Simulation summary

WC run on Ba2LaNbO6 (C2/m, no. 12), substitutional Ga impurity at the Nb site (Ga_Nb), substituted fraction x = 1/4 (remark: doubtful: it includes the strain energy of another functional's geometry) finished: ΔE_sub = 7.91 eV
SevenNet-0 (machine-learned potential) run on Hf3Rh2In3 (P-62m), Ir substituting for Rh, 1 in 6 finished: ΔE_sub = -0.07 eV
DFT-r2SCAN run on B1 TiC, substitutional S impurity at the C site (S_C), substituted fraction x = 1/27 finished: ΔE_sub = -0.42 eV
DFT (LDA) run on K2CuVS4 (Fddd), As substituting for S, 1 in 16 (remark: doubtful: it includes the strain energy of another functional's geometry) finished: ΔE_sub = 2.53 eV
DFT-r2SCAN run on Sr3Pd (Cmcm, no. 63), substitutional Ba impurity at the Sr site (Ba_Sr) (14-fold site), substituted fraction x = 1/18 finished: ΔE_sub = 0.05 eV
DFT-HSE06 run on fluorite-type PtIn2, substitutional Ta impurity at the In site (Ta_In), substituted fraction x = 1/16 finished: ΔE_sub = 1.02 eV
DFT-HSE06 run on Cd2HgSe3 (Imm2), Li substituting for Hg, 1 in 5 (remark: doubtful: it includes the strain energy of another functional's geometry) finished: ΔE_sub = -0.41 eV
DFT-r2SCAN run on FeAl2 (P4/mmm, no. 123), substitutional Zn impurity at the Fe site (Zn_Fe), substituted fraction x = 1/8 (remark: doubtful: the cell isn't fully relaxed) finished: ΔE_sub = 1.84 eV
DFT-PBEsol run on B2 VRu (Pm-3m), Au substituting for V, 1 in 16 finished: ΔE_sub = 0.48 eV
r²SCAN+rVV10 run on thortveitite-type Sc2Ge2O7, substitutional Y impurity at the Sc site (Y_Sc), substituted fraction x = 1/6 finished: ΔE_sub = -0.69 eV
r²SCAN-L run on BaPdCu5P2 (P4/mmm, no. 123), substitutional Se impurity at the P site (Se_P), substituted fraction x = 1/8 (remark: doubtful: it includes the strain energy of another functional's geometry) finished: ΔE_sub = -0.17 eV
DFT-r2SCAN run on PtNiCu2 (I4/mmm, no. 139), substitutional Co impurity at the Ni site (Co_Ni), substituted fraction x = 1/8 (remark: doubtful: the cells may be in different spin or electronic states, so their differences needn't come from the stated change) finished: ΔE_sub = 0.04 eV